DFT results

[DFT-r2SCAN] Mn substituting for Mo at the coincidence interface of tetragonal MoSi2(110) with Ti(0001), most stable site, one solute atom per 0.71 nm², matched at 4:9 surface cells, rotated by 0.1°, Ti strained by 2.8% and 2.5% (remark: an idealized interface, with no sites tried inside the Ti): shortest Mn-Si distance from the solute = 2.46 angstrom, shortest Mn-Ti distance from the solute = 2.97 angstrom, shortest Mn-Mo distance from the solute = 3.05 angstrom, Hirshfeld magnetic moment on the Mn solute atom = 0.00 μ_B, Voronoi polyhedral volume of the Mn solute atom = 13.3 Å3